Pt6MgAl in Fm-3m; PET-OMat-S (machine-learned potential); E_form -0.6 eV atom⁻¹